DFT results

We ran r²SCAN on Ga on Al's site at the I1 stacking fault on (0001) in hexagonal aluminum nitride (space group P63mc, no. 186) (charge 0) (remark: not checked against measurements) and found that its segregation energy at the site closest to the fault plane (negative = bound) is -0.024 eV, its segregation energy at the lowest-energy site near the fault (negative = bound) is -0.057 eV and its Δγ per 1% of sites (dilute random solution estimate) is -1.1 mJ/m².

When In on Si's site at the intrinsic stacking fault on (111) in cubic silicon (space group Fd-3m, no. 227) (charge 0, with its carrier, as in a heavily doped crystal) is calculated with PBEsol on rescaled r2SCAN geometries (VASP) (remark: not checked against measurements), the segregation energy at the site closest to the fault plane (negative = bound) is -0.177 eV.